Computed values

crystal; symmetry; method; result
SrCaY2; P4mm; r²SCAN; ΔEf 0.1 eV/atom
B2 ZnDy; -; r²SCAN; "bare plasma frequency ωpl 4.32 eV; square root of the mean-square Fermi velocity 3.87 ×10⁵ m/s; figure of merit ρ0λ 11.4 ×10⁻¹⁶ Ω m²; current spin polarisation P -2 %"
Nb5W4Fe; P4/mmm; r²SCAN; "average Bader charge of Nb 0.70 e; average Bader charge of W -0.70 e; average Bader charge of Fe -0.69 e"
monoclinic VTaO4; #12; r2SCAN+U; CBM effective mass 7.50 m0
monoclinic NpEuO4; #15; r2SCAN+U; saturation magnetisation μ_0M_s 1.16 T
tetragonal Rh3NiTi8; #123; r²SCAN; "Vzz(Ni) -1.85 ×10²¹ V/m²; Ni quadrupolar asymmetry parameter ηQ 0.00; magnitude of the Ni quadrupole coupling constant 7.24 MHz; highest pure quadrupole resonance frequency of nickel 3.62 MHz"
Ti3Co2Pd; P4/mmm; r²SCAN; "average Bader volume per Ti atom 10.2 Å3; average Bader volume per Co atom 16.7 Å3; average Bader volume per Pd atom 20.4 Å3"
CoPtTe4; C2/m; r2SCAN+rVV10; average interband ε₂ between 800 and 2500 nm 26
triclinic C9H14Cl4; #2; r2SCAN with spin–orbit coupling; "spin-orbit-induced spin splitting in the valence band 0.00 meV; VB spin-splitting coefficient α 0.00 eV Å; conduction band spin-splitting energy 0.00 meV; CB spin-splitting coefficient α 0.00 eV Å"
monoclinic Mg2BiNa3O6; #12; r²SCAN; "shear modulus μ 69.3 GPa; Young's modulus of elasticity 169 GPa; Poisson coefficient 0.22; mass density 5.09 g/cm^3; incompressibility K 98.5 GPa; universal anisotropy index A^U 0.23"
orthorhombic GaAgLa2Te5; #36; r2SCAN+rVV10; ΔEf -1.1 eV/atom
Mg2PdO4; Imma; r²SCAN; "bandgap pressure coefficient αP 2.0 meV/GPa; calculated volume deformation potential of the band gap aV -0.30 eV; calculated rate of change of the minimum vertical gap with the natural logarithm of volume -1.05 eV; incompressibility K 152 GPa"
rhombohedral YNaTeSe; #160; r2SCAN+rVV10; VB1–VB2 splitting 0.00 eV
K5V2S6; C2/c; r2SCAN+rVV10; ΔEf -1.4 eV/atom
Dy2GeO5; C2/c; r2SCAN shifted to the HSE06 gap; "n(0) 1.83; optical dielectric constant 3.33; real refractive index (589 nm) 1.85; long-wavelength birefringence 0.027; 589 nm birefringence 0.028; reciprocal dispersive power 51"
hexagonal AgPd2Mg3Y3; #189; r²SCAN; "L* (CIELAB colour) 83; CIELAB a* (+ red, − green) -1; yellowness (b*) 9; C*ab 9"
tetragonal CoHfLa; #129; r²SCAN; "magnitude of the Hf quadrupole coupling constant 1326 MHz; highest pure quadrupole resonance frequency of hafnium 284 MHz; Vzz(Co) 5.07 ×10²¹ V/m²; Co quadrupolar asymmetry parameter ηQ 0.00; magnitude of the Co quadrupole coupling constant 51.5 MHz; highest pure quadrupole resonance frequency of cobalt 11.0 MHz"
alpha-gallium; -; r²SCAN; average Bader charge of Ga 0.00 e
barite-type rubidium perchlorate; -; r²SCAN; VB1–VB2 splitting 0.00 eV
monoclinic ZnAg2Cl5; #15; r2SCAN+rVV10; volume 25 Å³/atom
tetragonal Pd3Fe2; #139; r²SCAN; "elastic modulus c11 291 GPa; elastic modulus c12 94.9 GPa; elastic modulus c13 146 GPa; elastic modulus c33 252 GPa; elastic modulus c44 85.9 GPa; elastic modulus c66 34.6 GPa"
cubic RhKRb2H6; #225; r²SCAN; highest pure quadrupole resonance frequency of hydrogen 0.059 MHz
orthorhombic InAg3La2; #69; r²SCAN; "per-atom electron population of the occupied La(5d) states 2.3; La 5d-band center vs. EF (occupied states) -1.95 eV; per-atom electron population of the occupied La(4f) states 0.2; La 4f-band center vs. EF (occupied states) -1.44 eV; per-atom electron population of the occupied Ag(4d) states 9.8; Ag 4d-band center vs. EF (occupied states) -4.93 eV"
tetragonal PtV2Ge; #123; r²SCAN; electronic density of states N(EF) with SO coupling 0.47 per eV per atom
Nb2V4Co3N3; C2/c; r²SCAN; ΔEf -0.7 eV/atom
tetragonal ordered Mg2In2.5Ga0.5; #123; r²SCAN; "bare plasma frequency ωpl 7.63 eV; square root of the mean-square Fermi velocity 11.7 ×10⁵ m/s; figure of merit ρ0λ 10.6 ×10⁻¹⁶ Ω m²; smallest intraband plasma frequency 6.40 eV; maximum plasma frequency 8.17 eV; ρλ along the most favorable axis 9.54 ×10⁻¹⁶ Ω m²"
monoclinic VCeOTe2; #12; r²SCAN; "resistivity–mean free path product along the worst axis 138 ×10⁻¹⁶ Ω m²; current spin polarisation P -2 %"
tetragonal AuNi4Sc5; #123; r²SCAN; "small-sphere absorption in water over the 400–700 nm range 21 μm²/μm³; small-sphere absorption in water over the 700–1350 nm range 9.3 μm²/μm³"
BaPd2SnAs; P4/nmm; r²SCAN; "Vzz(As) 3.42 ×10²¹ V/m²; As quadrupolar asymmetry parameter ηQ 0.00; magnitude of the As quadrupole coupling constant 25.7 MHz; highest pure quadrupole resonance frequency of arsenic 12.8 MHz"
orthorhombic BiBaS3; #19; r2SCAN+rVV10; volume 27 Å³/atom
hexagonal Ir3Rh2Y; #191; r²SCAN; "width of the hyperbolic frequency range 0.00 eV; average interband ε₂ between 800 and 2500 nm 65"
Ca2ZnPtO6; P21/c; r²SCAN; ΔEf -1.8 eV/atom